Calculated properties

formula; symmetry; theory; result
NH4LiPO3F; #14; r2SCAN+rVV10 shifted to the HSE06 gap; "refractive index at 589 nm (at 18° from c) 1.51; refractive index at 589 nm (along b) 1.54; refractive index at 589 nm (at 16° from a) 1.54"
KLiBaH4; Cmcm; r2SCAN; "nearest neighbours (Li–H) 2.00 Å; nearest neighbours (Ba–H) 2.68 Å; nearest neighbours (K–H) 2.81 Å"
LaVN3; P1; r2SCAN; formation energy -1.3 eV/atom
Al2P4S13; P-1; r2SCAN+rVV10; "elastic constant (C45) -1.6 GPa; elastic constant (C46) 7.7 GPa; elastic constant (C56) -1.9 GPa"
ErPaMoO6; P42nm; r2SCAN; "electron mass (in the ab plane) 18 m_e; electron mass (along c) 7.6 m_e"
Cs2PuTa3O12; R-3m; r2SCAN+U; net magnetic moment 0.0 μB/atom
Ba2CaAg3Sb4; #115; r2SCAN+rVV10; "elastic constant (C11) 79.0 GPa; elastic constant (C12) 40.2 GPa; elastic constant (C13) 36.0 GPa; elastic constant (C33) 80.4 GPa; elastic constant (C44) 27.4 GPa; elastic constant (C66) 20.5 GPa"
RaLa2FeS5; #140; r2SCAN; sizes of spin moments (with spin-orbit coupling, Fe) 3.25 μB
LaMg4Cu; #51; r2SCAN; "mean Bader basin volume (La) 29.9 Å³; mean Bader basin volume (Mg) 15.8 Å³; mean Bader basin volume (Cu) 47.6 Å³"
Mg2V2O7; #12; r2SCAN; bulk modulus 114 GPa
La3YAu4; #123; r2SCAN; "electrons per atom (filled shells, La 5d) 2.2; band centre from the Fermi level (filled shells, La 5d) -2.36 eV; electrons per atom (filled shells, La 4f) 0.2; band centre from the Fermi level (filled shells, La 4f) -1.99 eV; electrons per atom (filled shells, Y 4d) 2.0; band centre from the Fermi level (filled shells, Y 4d) -2.65 eV"
Ba2SrAg2; #127; r2SCAN; resistivity times mean free path along worst axis 37.0 ×10⁻¹⁶ Ω m²